r2SCAN run on GaNbF6 (space group P312), +1.6% biaxial (0001) strain at constant perpendicular cell length (remark: doubtful: it relaxed to a cell whose proportions differ from the given one's by over 8%; without LO-TO splitting) finished: top zone-centre optical mode = 660 cm-1
rVV10 run on SnPtS2Te2 (space group P3m1) (remark: doubtful: it relaxed to a cell whose proportions differ from the given one's by over 8%; without LO-TO splitting) finished: top zone-centre optical mode = 256 cm-1
PBEsol run on W2NbC2Si (space group Cm) (remark: without LO-TO splitting) finished: top zone-centre optical mode = 647 cm-1
r2SCAN run on AlIn3Sb2As2 (space group R3m), -1.2% (0001) biaxial strain (remark: without LO-TO splitting) finished: top zone-centre optical mode = 349 cm-1
MACE-MPA-0 (machine-learned potential) run on In3SbSe2 (space group I4/mmm), +2.4% strain along [110], no Poisson relaxation (remark: without LO-TO splitting) finished: top zone-centre optical mode = 127 cm-1
PBEsol run on Hg4SSe2Te (space group C2/m) (remark: without LO-TO splitting) finished: top zone-centre optical mode = 171 cm-1
PET-OMat-S+D3(BJ) (machine-learned potential) run on InKS (space group P21/m) (remark: without LO-TO splitting) finished: top zone-centre optical mode = 219 cm-1
HSE06 run on ZnAu2SiS4 (space group Pmn21), -2.4% (001) biaxial strain (remark: without LO-TO splitting) finished: top zone-centre optical mode = 529 cm-1
PBEsol run on CsCl-type ruthenium monoaluminide, [001]–[110] shear strain: +4.5% (remark: without LO-TO splitting) finished: top zone-centre optical mode = 356 cm-1
HSE06 run on Zr3Sn (space group P63/mmc) (remark: without LO-TO splitting) finished: top zone-centre optical mode = 208 cm-1
PBEsol run on AlMo3Zr2 (space group R-3m) (remark: without LO-TO splitting) finished: top zone-centre optical mode = 418 cm-1
CHGNet 0.3.0 (machine-learned potential) run on PbSnSSe (space group R3m), +1.6% uniaxial strain along [1-100], other dimensions held (remark: doubtful: the cells may differ in a second way, such as a distortion that only some of them made, so their differences needn't come from the stated change; without LO-TO splitting) finished: top zone-centre optical mode = 170 cm-1
PBEsol run on TiIrGe (space group P-6m2), -0.75% uniaxial strain along [0001] (remark: without LO-TO splitting) finished: top zone-centre optical mode = 265 cm-1
HISS run on AuAgPt2 (space group P2/m), +2% (001) biaxial strain (remark: without LO-TO splitting) finished: top zone-centre optical mode = 188 cm-1
r2SCAN run on NiIrMo2 (space group Pmmm) (remark: without LO-TO splitting) finished: top zone-centre optical mode = 250 cm-1
PET-OMat-S (machine-learned potential) run on WTa2Zr (space group P4/mmm) (remark: without LO-TO splitting) finished: top zone-centre optical mode = 178 cm-1
GFN1-xTB (tight binding) run on Ge8SiC (space group Imm2) (remark: without LO-TO splitting) finished: top zone-centre optical mode = 398 cm-1
Stillinger-Weber (force field) run on CdZn3Se2Te2 (space group R3m), +2.25% uniaxial strain along [11-20], other dimensions held (remark: without LO-TO splitting) finished: top zone-centre optical mode = 303 cm-1
PET-OMat-S (machine-learned potential) run on InAgSr (space group C2/m) (remark: without LO-TO splitting) finished: top zone-centre optical mode = 130 cm-1
EAM (force field) run on Ni2Ag3 (space group R-3m) (remark: without LO-TO splitting) finished: top zone-centre optical mode = 218 cm-1
PBEsol run on In2PdPtTi2 (space group P-6m2) (remark: without LO-TO splitting) finished: top zone-centre optical mode = 245 cm-1
HSE06 run on Ga4In3P6As (space group R3m), +3% (0001) biaxial strain (remark: without LO-TO splitting) finished: top zone-centre optical mode = 377 cm-1
r2SCAN run on In2PbBr2I2 (space group C2/m), +0.8% biaxial strain in the (100) plane (remark: without LO-TO splitting) finished: top zone-centre optical mode = 115 cm-1
PBEsol run on Zn3Hg2Cd3S8 (space group P3m1), -3% biaxial (0001) strain at constant perpendicular cell length (remark: without LO-TO splitting) finished: top zone-centre optical mode = 361 cm-1